Simulation summary

Compound	Space group	System	Functional	Remark	Result
TiNi7	Fm-3m	neutral Ti vacancy, 32-atom cell	r²SCAN	-	density of states within about 0.4 eV of the Fermi level 1.013 states/eV per atom; spin polarisation near the Fermi level -63.01 %; net spin moment of the cell 14.7 μB; largest spin moment on one atom 0.908 μB
RuNi$_{6}$Zn	P4/mmm	neutral H interstitial, 32 atoms/cell	OFR2	-	density of states within about 0.4 eV of the Fermi level 1.321 states/eV per atom
YZnSn	P6$_{3}$/mmc	-	N12	-	density of states within about 0.4 eV of the Fermi level 0.230 states/eV per atom
Mg2Ga5	I4/mmm	neutral Ga vacancy (9-fold site), 28-atom cell	HSE06	-	density of states within about 0.4 eV of the Fermi level 0.294 states/eV per atom
HfZr$_{3}$Co$_{4}$Ni$_{4}$Zn$_{4}$	P-43m	-	r²SCAN	-	density of states within about 0.4 eV of the Fermi level 0.696 states/eV per atom; energy of mixing from ZrCoNiZn and HfCoNiZn in the F-43m structure 0.288 meV/atom
SrPdAgGe2	I-4m2	-	HSE06	-	density of states within about 0.4 eV of the Fermi level 0.356 states/eV per atom
Ru$_{5}$Pt$_{7}$	Cm	neutral Pt-site vacancy (site 4 of 7), 36 atoms/cell	HSE06	-	density of states within about 0.4 eV of the Fermi level 0.729 states/eV per atom
B19 TiPt	-	-	mBEEF	-	density of states within about 0.4 eV of the Fermi level 0.867 states/eV per atom
YRh$_{4}$CuGa$_{2}$	P4/mmm	Cd-for-Ga substitution (14-fold site), 1 out of 8	HISS	-	density of states within about 0.4 eV of the Fermi level 0.318 states/eV per atom
In$_{6}$GaN$_{2}$As$_{5}$	Cm	Cd-for-In substitution (site 2 of 6), 1 out of 18	PBEsol	doubtful: it relaxed to a cell whose proportions differ from the given one's by over 8%	density of states within about 0.4 eV of the Fermi level 0.150 states/eV per atom
δ-MoN	P63mc	Mn substituting for Mo (site 1 of 2), 1 in 16	HSE06	-	density of states within about 0.4 eV of the Fermi level 0.277 states/eV per atom
Ta$_{3}$Nb$_{4}$CN$_{6}$	I4mm	Sb-for-Nb substitution (site 3 of 4), x_Sb = 12.5%	HSE06	doubtful: the cell isn't fully relaxed	density of states within about 0.4 eV of the Fermi level 0.322 states/eV per atom
LaSc3Al8	P3m1	-	TASK	-	density of states within about 0.4 eV of the Fermi level 0.478 states/eV per atom
Sc$_{6}$OsTe$_{2}$	P-62m	P-for-Te substitution, 1 out of 6	HSE06	-	density of states within about 0.4 eV of the Fermi level 0.610 states/eV per atom
WCoGe	P31m	Sn-for-Ge substitution (9-fold site), 1 out of 9	optB88-vdW	-	density of states within about 0.4 eV of the Fermi level 1.033 states/eV per atom; spin polarisation near the Fermi level -12.48 %; net spin moment of the cell 8.221 μB; largest spin moment on one atom 0.681 μB
PtPdNi$_{2}$	Cm	neutral Pt-site vacancy, 36 atoms/cell	r²SCAN+rVV10	-	density of states within about 0.4 eV of the Fermi level 0.943 states/eV per atom; spin polarisation near the Fermi level -61.79 %; net spin moment of the cell 21.22 μB; largest spin moment on one atom 1.038 μB